Calculated properties

formula; space group; theory; energy of formation [eV/atom]
Fe₂LaCeSi₂; No. 99; PET-OMat-S (machine-learned potential); -0.59
SnZrSi₂O₈; No. 6; GGA-PBEsol; -2.59
Rb2Sr8Si3S5; Fmm2; GGA-PBE; -0.97
BaPbHf2O6; Pm; MACE-MPA-0 (machine-learned potential); -3.13